Relaxed structures from a DFT study of an As vacancy near the interface of Al2O3 on cation-terminated In0.5Ga0.5As(001)

They can include metastable forms and reference structures, such as a clean host or a free molecule. Learned potentials proposed many of the starting structures, and made any amorphous part.

A periodic cell (Al58As47Ga28H2In28O98, charge -3), relaxed in r2SCAN:
261
Lattice="11.849 0 0 0 11.7451 0 0.4268 0.5867 31.418" pbc="T T T"
In 0.447 0.15 0.064
Ga 9.136 3.158 0.085
O 7.89 10.635 0.132
Ga 2.672 3.423 0.334
In 11.396 6.635 0.308
In 6.149 0.102 0.47
Ga 2.892 9.206 0.865
Ga 8.952 9.299 0.909
As 4.29 4.93 1.557
As 7.631 1.894 1.655
As 10.224 4.751 1.693
As 1.653 1.717 1.833
As 7.459 7.556 1.773
As 1.492 7.546 1.86
As 10.524 10.845 1.892
As 4.407 10.679 2.008
In 5.867 3.401 3.02
Ga 8.978 0.423 3.235
In 11.889 3.281 3.154
Ga 8.826 6.167 3.249
Ga 2.992 6.122 3.253
In 5.991 9.043 3.34
In 0.045 9.196 3.346
Ga 2.99 0.405 3.405
As 4.457 1.877 4.703
As 10.286 1.888 4.718
As 1.63 4.69 4.721
As 7.491 4.684 4.696
As 4.293 7.645 4.744
As 10.271 7.633 4.7
As 7.613 10.622 4.678
As 1.677 10.601 4.821
In 6.013 0.335 6.162
In 11.869 0.37 6.184
Ga 3.03 3.261 6.183
Ga 8.902 3.279 6.196
In 5.937 6.185 6.185
In 11.893 6.194 6.179
Ga 8.932 9.131 6.164
Ga 3.013 9.112 6.262
As 1.66 1.807 7.645
As 10.297 4.725 7.65
As 7.557 7.669 7.632
As 4.414 10.598 7.642
As 10.294 10.598 7.637
As 7.59 1.783 7.676
As 4.377 4.701 7.679
As 1.632 7.641 7.696
Ga 3.025 0.307 9.083
Ga 8.965 0.315 9.142
In 11.912 3.268 9.14
Ga 3 6.143 9.141
Ga 8.933 6.197 9.093
In 5.971 9.118 9.145
In 11.883 9.151 9.139
In 6.004 3.254 9.16
As 4.409 1.723 10.563
As 10.352 1.766 10.623
As 1.655 4.704 10.643
As 7.636 4.728 10.595
As 4.382 7.597 10.581
As 10.291 7.641 10.568
As 1.645 10.641 10.564
As 7.587 10.586 10.596
Ga 3.058 3.154 12.043
Ga 2.942 9.065 11.96
In 6.029 0.322 12.099
Ga 9.024 3.283 12.083
In 6.012 6.152 12.078
In 11.878 6.209 12.097
Ga 8.933 9.093 12.052
In 11.982 0.362 12.155
As 4.366 10.47 13.37
As 7.634 1.848 13.531
As 4.415 4.628 13.462
As 1.636 7.692 13.532
As 10.336 10.545 13.476
As 10.419 4.668 13.634
As 7.608 7.606 13.555
As 1.699 1.864 13.666
Ga 3.016 11.88 14.831
Ga 9.097 0.385 14.903
Ga 2.673 5.78 14.857
In 5.83 8.983 14.928
In 5.99 3.279 15.05
Ga 9.013 6.136 15.034
In 11.764 9.018 15.063
In 0.567 3.815 15.305
As 7.552 10.643 16.107
As 4.663 1.309 16.289
As 4.285 7.299 16.265
As 10.51 1.806 16.388
As 1.611 10.568 16.368
As 7.669 4.606 16.561
As 10.359 7.437 16.67
Ga 2.866 8.791 17.538
Ga 8.735 9.055 17.455
In 0.665 5.572 17.731
In 6.302 6.496 17.741
In 0.298 0.477 17.978
Ga 8.978 2.872 17.971
O 1.443 7.662 18.149
In 6.48 11.982 18.06
Ga 3.429 1.896 18.172
O 7.27 8.229 18.387
O 1.633 2.053 18.613
O 7.96 1.516 18.918
O 4.433 3.208 19.033
H 9.662 3.761 19.05
O 3.422 9.723 18.962
O 8.747 10.173 19.089
O 3.462 5.939 19.492
O 4.009 0.774 19.624
Al 0.853 8.202 19.665
O 5.939 10.578 19.732
O 0.821 4.622 19.777
Al 4.664 4.758 19.768
O 6.131 5.793 19.774
O 11.286 9.201 19.835
Al 7.238 9.363 19.756
O 11.686 11.655 19.956
Al 1.223 2.952 20.078
Al 10.168 10.633 20.103
Al 4.125 10.793 20.072
Al 8.064 1.458 20.735
Al 4.432 2.233 20.695
O 11.809 7.028 20.698
O 11.526 2.472 20.796
O 2.22 8.259 20.832
O 6.317 2.139 20.92
Al 3.175 6.809 20.923
O 9.63 0.513 21.094
O 2.657 2.929 21.139
Al 0.529 5.503 21.233
O 7.183 8.251 21.192
Al 6.238 6.703 21.315
O 4.839 4.006 21.408
O 8.604 3.093 21.492
Al 10.9 8.411 21.47
O 9.52 9.663 21.507
Al 11.482 0.801 21.572
O 3.232 10.581 21.731
Al 10.347 3.267 21.906
Al 6.763 3.674 21.902
O 7.426 11.902 21.935
O 2.201 5.678 21.978
O 4.599 6.958 21.953
O 4.378 1.107 22.194
O 10.988 4.913 22.186
O 6.982 5.446 22.337
Al 2.162 9.231 22.327
O 1.293 0.903 22.364
Al 3.109 4.104 22.447
O 9.819 7.426 22.511
Al 8.415 8.604 22.543
O 0.341 9.105 22.525
Al 6.063 1.049 22.613
Al 9.04 11.454 22.786
Al 2.9 12.033 22.82
O 10.908 11.467 23.032
O 11.069 2.354 23.244
O 6.576 2.685 23.355
Al 10.316 6.024 23.442
O 1.635 3.766 23.601
O 2.873 8.113 23.558
O 4.192 4.778 23.691
O 8.543 9.98 23.737
Al 1.088 2.061 23.756
Al 3.811 6.58 23.759
Al 11.875 10.283 23.833
O 8.897 1.165 23.927
O 7.568 7.699 23.865
Al 7.338 5.98 24.014
O 1.863 10.389 24.017
O 8.997 5.174 24.207
O 2.843 1.309 24.324
O 11.772 6.369 24.409
O 6.237 12.193 24.375
Al 7.396 1.766 24.587
Al 1.205 5.116 24.725
O 5.245 6.815 24.754
Al 10.369 1.675 24.865
Al 2.435 9.002 25.027
Al 8.173 8.938 25.14
O 12.144 1.42 25.2
Al 5.069 4.728 25.241
O 6.839 4.811 25.231
O 2.648 5.958 25.241
O 11.057 9.577 25.225
O 6.359 9.549 25.411
O 9.493 7.579 25.55
Al 8.587 4.138 25.678
Al 11.428 7.786 25.682
O 10.287 3.354 25.753
Al 3.728 1.5 25.857
O 4.656 3.071 25.946
Al 5.4 8.162 25.908
Al 6.1 11.232 25.855
O 7.87 2.525 26.05
O 9.787 0.489 26.247
O 1.276 8.334 26.152
O 3.738 8.799 26.171
O 1.061 4.317 26.304
O 4.599 11.837 26.516
O 8.611 9.707 26.715
Al 10.311 10.507 26.701
Al 0.778 1.052 26.824
O 4.566 5.388 26.919
Al 2.647 5.129 27.02
O 11.179 6.601 27.047
O 2.429 1.515 27.1
Al 11.445 3.673 27.086
Al 9.412 6.669 27.056
O 6.614 7.478 27.06
O 12.128 11.178 27.056
O 8.796 5.041 27.207
O 6.973 12.059 27.196
Al 8.505 1.249 27.337
Al 2.617 8.131 27.56
Al 4.9 3.679 27.721
O 11.587 2.072 27.84
O 1.935 6.486 27.965
Al 5.656 6.342 28.129
Al 7.637 8.839 28.052
O 3.141 3.83 28.194
O 10.836 9.465 28.219
O 6.35 4.601 28.421
O 4.19 7.6 28.35
O 6.059 9.719 28.436
Al 5.442 12.118 28.356
O 4.942 2.107 28.455
O 8.917 2.635 28.463
Al 12.13 6.229 28.463
O 8.886 7.474 28.465
Al 12.223 10.437 28.627
Al 3.108 1.975 28.746
Al 8.107 4.187 28.66
O 11.782 4.508 28.676
O 1.974 9.545 28.666
O 9.258 12.03 28.8
O 3.737 11.91 29.123
Al 10.558 1.444 29.198
Al 5.196 8.567 29.432
Al 9.996 8.491 29.48
O 8.435 9.509 29.527
O 6.192 7.121 29.72
O 11.45 7.213 29.69
O 11.757 11.797 29.705
Al 3.035 10.491 29.754
Al 8.094 11.172 29.8
O 6.54 12.047 29.827
O 1.745 2.145 29.889
Al 0.672 3.551 30.024
O 8.536 4.711 30.289
O 10.937 2.672 30.56
O 4.169 9.384 30.581
H 4.104 3.326 30.753
O 1.488 4.688 31.063
O 10.428 8.834 31.203
O 2.135 10.815 31.223
In 7.031 6.127 31.412

A periodic cell (Al58As47Ga28H2In28O98, charge -2, net moment 1 μB), relaxed in r2SCAN:
261
Lattice="11.849 0 0 0 11.7451 0 0.4268 0.5867 31.418" pbc="T T T"
In 6.51 5.625 0.037
In 0.45 0.128 0.067
Ga 9.086 3.142 0.11
O 7.852 10.592 0.134
Ga 2.655 3.321 0.269
In 11.419 6.589 0.283
In 6.112 0.06 0.465
Ga 2.881 9.177 0.855
Ga 8.949 9.268 0.857
As 4.359 4.743 1.536
As 7.626 1.815 1.659
As 10.228 4.711 1.676
As 1.649 1.674 1.836
As 1.521 7.477 1.832
As 7.499 7.47 1.758
As 10.521 10.776 1.889
As 4.393 10.629 2.011
In 5.889 3.252 3.105
Ga 8.984 0.352 3.24
In 11.851 3.203 3.154
Ga 3.054 6.078 3.214
Ga 8.84 6.069 3.266
In 5.953 8.952 3.31
In 11.883 9.102 3.342
Ga 2.961 0.331 3.412
As 7.587 10.533 4.637
As 4.414 1.778 4.731
As 10.259 1.825 4.736
As 1.63 4.63 4.651
As 7.476 4.622 4.71
As 4.285 7.575 4.747
As 10.246 7.557 4.695
As 1.639 10.532 4.811
In 5.969 0.21 6.174
In 11.832 0.286 6.201
Ga 2.981 3.198 6.176
Ga 8.863 3.209 6.221
In 5.911 6.109 6.21
In 11.858 6.09 6.171
Ga 8.889 9.053 6.163
Ga 2.96 9.045 6.264
As 1.61 1.747 7.639
As 7.503 7.61 7.642
As 10.237 10.519 7.624
As 7.516 1.715 7.66
As 4.317 4.636 7.662
As 10.224 4.664 7.679
As 1.585 7.548 7.666
As 4.357 10.508 7.667
Ga 2.961 0.247 9.104
Ga 8.877 0.233 9.119
In 11.797 9.017 9.115
In 5.916 3.179 9.161
In 11.851 3.193 9.154
Ga 2.941 6.065 9.151
Ga 8.827 6.133 9.16
In 5.892 9.008 9.195
As 1.566 10.51 10.501
As 4.328 1.684 10.591
As 10.232 1.706 10.569
As 1.577 4.653 10.637
As 4.268 7.52 10.626
As 10.228 7.547 10.606
As 7.512 10.512 10.581
As 7.409 4.716 10.665
Ga 8.888 3.244 12.017
Ga 2.785 8.968 12.025
In 11.794 11.899 12.021
In 5.954 0.248 12.092
Ga 2.933 3.111 12.074
Ga 8.824 8.998 12.056
In 11.902 6.204 12.171
In 5.734 6.095 12.312
As 1.526 1.64 13.439
As 4.301 10.409 13.351
As 7.593 1.772 13.481
As 10.264 4.644 13.52
As 10.21 10.434 13.492
As 7.501 7.557 13.605
As 1.707 7.522 13.659
As 4.099 4.484 13.78
Ga 2.954 11.876 14.755
Ga 8.985 0.294 14.907
In 5.955 3.119 15.03
In 11.916 3.233 15.021
In 11.741 8.878 14.976
In 5.847 9.085 15.002
Ga 8.974 6.11 15.082
Ga 2.321 4.411 15.698
As 1.544 10.547 16.234
As 4.569 1.245 16.278
As 4.339 7.425 16.344
As 7.449 10.734 16.29
As 10.409 1.589 16.491
As 7.592 4.546 16.537
As 10.393 7.387 16.674
Ga 8.812 9.081 17.439
Ga 2.965 9.039 17.53
Ga 3.25 2.772 17.567
In 6.367 6.56 17.713
Ga 8.897 2.86 17.95
In 1.991 5.775 17.936
In 0.522 0.443 17.993
O 1.588 7.816 18.188
In 6.184 12.081 18.29
O 7.465 8.16 18.42
O 1.717 2.141 18.532
O 7.901 1.514 18.922
O 4.441 3.328 18.94
H 9.665 3.702 19.007
O 3.059 10.043 19.031
O 8.807 10.196 19.102
O 3.51 6.023 19.509
O 4.451 0.733 19.623
O 0.961 4.714 19.649
Al 0.986 8.38 19.692
Al 7.322 9.323 19.74
O 5.873 10.313 19.731
Al 4.756 4.825 19.764
O 6.176 5.874 19.78
O 11.366 9.3 19.842
O 11.73 11.753 19.946
Al 1.279 3.012 19.999
Al 10.216 10.703 20.094
Al 4.149 10.801 20.119
Al 4.473 2.266 20.568
Al 8.102 1.521 20.723
O 11.937 7.133 20.679
O 11.601 2.566 20.78
O 6.371 2.247 20.916
O 2.341 8.342 20.888
Al 3.227 6.869 20.999
O 9.676 0.583 21.096
O 2.701 2.958 21.067
Al 0.579 5.561 21.131
O 7.281 8.258 21.21
Al 6.31 6.75 21.331
O 4.857 4.07 21.372
O 8.66 3.154 21.488
Al 10.97 8.472 21.452
O 9.588 9.733 21.523
Al 11.529 0.877 21.567
O 3.297 10.66 21.803
Al 10.4 3.328 21.881
Al 6.828 3.729 21.905
O 2.241 5.689 21.94
O 7.446 11.97 21.912
O 4.666 6.982 21.978
O 11.048 4.978 22.116
O 4.396 1.262 22.19
O 7.037 5.485 22.349
O 1.332 0.962 22.369
Al 3.166 4.112 22.406
Al 2.221 9.307 22.391
O 9.891 7.477 22.498
Al 8.484 8.648 22.544
O 0.396 9.168 22.52
Al 6.084 1.138 22.585
Al 9.076 11.498 22.766
Al 2.963 12.15 22.8
O 10.949 11.532 23.048
O 11.098 2.413 23.234
O 6.621 2.749 23.361
Al 10.371 6.054 23.404
O 1.684 3.795 23.582
O 2.921 8.137 23.584
O 4.229 4.799 23.684
O 8.573 10.03 23.737
Al 1.111 2.107 23.76
Al 3.854 6.6 23.786
Al 11.902 10.324 23.838
O 8.92 1.199 23.926
O 7.621 7.739 23.868
Al 7.399 6.02 24.021
O 1.874 10.393 24.07
O 9.058 5.217 24.214
O 2.863 1.341 24.343
O 6.245 0.501 24.365
O 11.804 6.396 24.404
Al 7.422 1.803 24.583
Al 1.239 5.141 24.701
O 5.291 6.84 24.765
Al 10.388 1.707 24.854
Al 2.453 9.012 25.055
Al 8.205 8.983 25.134
O 12.16 1.477 25.208
Al 5.115 4.737 25.23
O 6.886 4.851 25.238
O 2.676 5.983 25.236
O 11.075 9.605 25.224
O 6.385 9.586 25.421
O 9.51 7.62 25.573
Al 8.612 4.172 25.693
Al 11.442 7.808 25.68
O 10.299 3.383 25.766
Al 6.122 11.278 25.84
Al 3.748 1.524 25.865
Al 5.431 8.194 25.905
O 4.686 3.09 25.951
O 7.887 2.557 26.057
O 1.29 8.345 26.177
O 3.763 8.804 26.198
O 9.803 0.531 26.264
O 1.083 4.341 26.289
O 4.62 11.862 26.53
O 8.631 9.743 26.72
Al 10.33 10.54 26.691
Al 0.791 1.083 26.824
O 4.58 5.406 26.906
Al 2.666 5.148 27
O 11.192 6.601 27.035
O 2.443 1.538 27.109
Al 11.471 3.697 27.075
Al 9.427 6.685 27.059
O 6.617 7.508 27.09
O 12.143 11.211 27.057
O 8.789 5.067 27.246
O 6.987 12.09 27.203
Al 8.508 1.303 27.35
Al 2.636 8.141 27.571
Al 4.9 3.704 27.718
O 11.593 2.099 27.855
O 1.962 6.494 27.965
Al 7.668 8.865 28.047
Al 5.641 6.365 28.126
O 3.146 3.855 28.196
O 10.863 9.479 28.211
Al 5.448 12.155 28.346
Al 12.154 6.24 28.438
O 4.204 7.606 28.385
O 4.948 2.137 28.462
O 8.865 2.692 28.522
O 6.321 4.642 28.453
O 8.902 7.484 28.475
O 6.1 9.732 28.47
Al 0.397 10.453 28.616
Al 8.063 4.243 28.709
O 11.79 4.527 28.673
O 1.996 9.563 28.668
Al 3.112 2.001 28.752
O 9.255 12.076 28.818
O 3.745 11.938 29.138
Al 10.574 1.453 29.208
Al 5.216 8.588 29.44
Al 10.028 8.501 29.464
O 8.48 9.532 29.521
O 11.476 7.213 29.674
O 11.763 11.806 29.71
O 6.192 7.124 29.757
Al 3.053 10.509 29.755
Al 8.088 11.185 29.787
O 6.538 12.068 29.826
O 1.738 2.161 29.899
Al 0.653 3.56 30.018
O 8.337 4.758 30.43
O 10.904 2.705 30.56
O 4.186 9.401 30.585
H 4.107 3.244 30.706
O 1.494 4.675 31.071
O 10.447 8.799 31.198
O 2.133 10.798 31.224

A periodic cell (Al58As47Ga28H2In28O98, charge -2, net moment 1 μB), relaxed in r2SCAN:
261
Lattice="11.849 0 0 0 11.7451 0 0.4268 0.5867 31.418" pbc="T T T"
In 6.593 5.56 0.007
In 0.451 0.152 0.055
Ga 9.134 3.159 0.086
O 7.893 10.635 0.129
Ga 2.664 3.421 0.325
In 11.408 6.628 0.302
In 6.151 0.098 0.466
Ga 2.897 9.204 0.863
Ga 8.961 9.303 0.897
As 4.286 4.919 1.565
As 7.632 1.89 1.657
As 10.229 4.751 1.693
As 1.655 1.718 1.836
As 7.472 7.563 1.777
As 1.501 7.542 1.863
As 10.53 10.846 1.891
As 4.411 10.68 2.009
In 5.873 3.395 3.026
Ga 8.989 0.428 3.232
In 0.042 3.281 3.156
Ga 8.837 6.166 3.249
Ga 3.007 6.13 3.26
In 5.995 9.045 3.338
In 0.054 9.198 3.343
Ga 2.996 0.408 3.404
As 4.462 1.879 4.71
As 10.29 1.892 4.727
As 1.636 4.695 4.726
As 7.498 4.687 4.698
As 10.278 7.639 4.701
As 7.622 10.626 4.679
As 4.301 7.652 4.756
As 1.683 10.605 4.822
In 6.025 0.341 6.164
In 11.879 0.376 6.183
Ga 3.041 3.27 6.187
Ga 8.908 3.287 6.198
In 5.952 6.192 6.185
In 11.906 6.208 6.182
Ga 8.945 9.14 6.164
Ga 3.02 9.125 6.265
As 1.67 1.813 7.649
As 7.569 7.676 7.636
As 4.422 10.609 7.65
As 10.304 10.61 7.644
As 7.599 1.792 7.687
As 4.394 4.712 7.687
As 10.31 4.733 7.65
As 1.64 7.659 7.708
Ga 3.039 0.324 9.087
Ga 8.973 0.322 9.149
In 11.924 3.277 9.139
Ga 3.014 6.157 9.142
Ga 8.954 6.209 9.09
In 5.986 9.131 9.142
In 6.016 3.264 9.171
In 11.894 9.174 9.15
As 4.416 1.736 10.578
As 10.368 1.775 10.629
As 1.667 4.714 10.643
As 7.667 4.735 10.603
As 4.395 7.615 10.582
As 10.298 7.66 10.575
As 7.595 10.595 10.607
As 1.65 10.674 10.584
Ga 3.065 3.171 12.048
Ga 2.963 9.094 11.956
In 6.043 0.339 12.105
Ga 9.05 3.28 12.101
In 6.041 6.174 12.062
In 11.894 6.227 12.08
Ga 8.943 9.108 12.061
In 11.989 0.397 12.189
As 4.456 4.632 13.44
As 4.366 10.502 13.381
As 7.648 1.855 13.546
As 1.645 7.715 13.513
As 10.349 10.554 13.49
As 10.451 4.696 13.644
As 7.623 7.615 13.567
As 1.714 1.909 13.713
Ga 2.741 5.826 14.774
Ga 9.11 0.393 14.919
In 5.829 8.993 14.914
Ga 3.021 11.892 14.868
Ga 9.013 6.128 15.047
In 6.001 3.283 15.061
In 11.782 9.028 15.069
In 0.643 3.94 15.284
As 7.562 10.636 16.111
As 4.678 1.314 16.298
As 4.294 7.297 16.263
As 10.524 1.823 16.389
As 1.614 10.563 16.394
As 7.677 4.607 16.573
As 10.361 7.441 16.667
Ga 2.854 8.756 17.542
Ga 8.737 9.059 17.477
In 0.534 5.567 17.738
In 6.303 6.485 17.756
In 0.285 0.479 17.99
Ga 8.986 2.858 17.984
O 1.421 7.602 18.139
In 6.482 11.972 18.07
Ga 3.426 1.891 18.173
O 7.264 8.227 18.384
O 1.625 2.064 18.589
O 7.959 1.512 18.921
O 4.435 3.196 19.03
O 3.423 9.684 18.96
H 9.659 3.765 19.055
O 8.74 10.174 19.093
O 3.466 5.931 19.478
O 3.991 0.76 19.617
O 0.791 4.632 19.73
Al 0.839 8.186 19.652
O 5.929 10.572 19.724
Al 4.66 4.745 19.77
O 6.128 5.782 19.777
O 11.287 9.204 19.822
Al 7.23 9.358 19.763
O 11.679 11.664 19.963
Al 1.211 2.958 20.056
Al 10.165 10.636 20.112
Al 4.11 10.776 20.066
Al 8.052 1.452 20.743
Al 4.42 2.219 20.696
O 11.779 7.016 20.67
O 11.518 2.483 20.782
O 2.201 8.239 20.819
O 6.305 2.129 20.919
Al 3.164 6.793 20.912
O 9.62 0.512 21.098
O 2.64 2.934 21.119
Al 0.509 5.497 21.213
O 7.172 8.244 21.192
Al 6.228 6.696 21.32
O 4.827 3.994 21.408
O 8.591 3.089 21.49
Al 10.889 8.403 21.46
O 9.513 9.649 21.496
Al 11.472 0.816 21.59
O 3.221 10.564 21.718
Al 10.334 3.265 21.901
Al 6.75 3.666 21.906
O 2.178 5.659 21.949
O 4.584 6.946 21.947
O 7.415 11.893 21.937
O 4.363 1.092 22.191
O 10.979 4.907 22.178
O 6.968 5.438 22.341
Al 2.152 9.215 22.315
O 1.29 0.901 22.361
Al 3.095 4.099 22.441
O 9.814 7.418 22.506
Al 8.411 8.597 22.543
O 0.333 9.093 22.515
Al 6.049 1.038 22.619
Al 9.029 11.455 22.794
Al 2.888 12.009 22.824
O 10.899 11.457 23.03
O 11.062 2.33 23.221
O 6.56 2.675 23.356
Al 10.307 6.019 23.442
O 2.864 8.102 23.548
O 1.629 3.759 23.598
O 4.181 4.773 23.686
O 8.541 9.974 23.733
Al 1.094 2.053 23.757
Al 3.81 6.576 23.765
Al 11.868 10.272 23.826
O 8.886 1.166 23.927
O 7.565 7.695 23.863
Al 7.325 5.978 24.019
O 1.861 10.383 24.001
O 8.988 5.17 24.205
O 2.837 1.296 24.326
O 11.767 6.363 24.405
O 6.228 12.185 24.38
Al 7.383 1.762 24.593
Al 1.201 5.112 24.723
O 5.251 6.809 24.747
Al 10.363 1.671 24.861
Al 2.433 8.995 25.019
Al 8.173 8.933 25.139
O 12.138 1.424 25.198
Al 5.063 4.71 25.237
O 6.832 4.8 25.231
O 2.645 5.957 25.236
O 11.055 9.571 25.221
O 6.36 9.542 25.415
O 9.49 7.574 25.548
O 10.283 3.352 25.743
Al 8.582 4.134 25.677
Al 11.425 7.782 25.679
Al 3.722 1.489 25.859
O 4.651 3.06 25.945
Al 5.402 8.154 25.908
Al 6.096 11.224 25.86
O 7.866 2.521 26.054
O 1.274 8.332 26.146
O 3.738 8.79 26.161
O 9.783 12.232 26.243
O 1.058 4.315 26.302
O 4.595 11.829 26.523
O 8.612 9.702 26.715
Al 10.311 10.504 26.699
Al 0.772 1.052 26.822
O 4.563 5.38 26.913
Al 2.644 5.126 27.018
O 11.177 6.598 27.044
O 2.424 1.51 27.102
Al 11.44 3.673 27.081
Al 9.41 6.664 27.055
O 6.614 7.47 27.064
O 12.124 11.178 27.052
O 8.794 5.035 27.209
O 6.969 12.055 27.199
Al 8.502 1.245 27.336
Al 2.616 8.129 27.554
Al 4.896 3.675 27.72
O 11.582 2.074 27.839
O 1.935 6.484 27.962
Al 5.652 6.334 28.128
Al 7.642 8.834 28.053
O 3.137 3.827 28.194
O 10.838 9.462 28.218
O 4.192 7.597 28.346
O 6.346 4.597 28.422
O 6.067 9.709 28.443
Al 5.438 12.12 28.358
O 4.938 2.106 28.459
O 8.918 2.632 28.471
Al 12.13 6.228 28.458
O 8.887 7.468 28.467
Al 12.222 10.438 28.624
Al 3.103 1.973 28.745
Al 8.103 4.185 28.664
O 11.779 4.508 28.673
O 1.974 9.544 28.663
O 9.255 12.026 28.796
O 3.733 11.91 29.128
Al 10.547 1.45 29.194
Al 5.195 8.561 29.433
Al 10.001 8.487 29.479
O 8.44 9.503 29.531
O 6.181 7.107 29.732
O 11.453 7.208 29.689
O 11.755 11.8 29.703
Al 3.033 10.487 29.753
Al 8.092 11.166 29.795
O 6.538 12.044 29.828
O 1.744 2.149 29.896
Al 0.666 3.554 30.021
O 8.519 4.709 30.301
O 10.931 2.676 30.561
O 4.167 9.38 30.581
H 4.107 3.337 30.751
O 1.481 4.691 31.065
O 10.438 8.829 31.204
O 2.135 10.812 31.227
